Calculated properties

Calculations on Ru(cymene)(tmm) adsorbed on Ru(0001) precovered with 1.9 tmm per nm² (1.59 nm² cell, cymene: p-cymene, tmm: trimethylenemethane) with rev-vdW-DF2 (remark: this method missed its lab check on clean surfaces; it binds differently on the clean surface) yield an adsorption energy difference from the bare surface (positive if weaker) of 0.81 eV.